Calculated properties

At the transition-state theory on r²SCAN+rVV10 level, the reaction [C4H9S]* + Hf(MeCp)2Me2 → Me* + [C4H9S]Hf(MeCp)2Me (Hf(MeCp)2Me2 = dimethylbis(methylcyclopentadienyl)hafnium) at a full inhibitor layer of butanethiol (bound by BuSH + OH* → C4H9S* + H2O; 3.3 per nm²), less one molecule per cell, on amorphous HfO2 with 6.7 OH per nm² (1.19 nm² cell, gas at 10 Pa) (remark: not checked against measurements; one patch of a glass that a learned potential made; with estimated vibrations) shows a log10 of the net rate per site in s⁻¹ at 150 °C, ignoring competing reactions of -14.3, a log10 of the net rate per site in s⁻¹ at 250 °C, ignoring competing reactions of -10.7 and a log10 of the net rate per site in s⁻¹ at 350 °C, ignoring competing reactions of -8.3.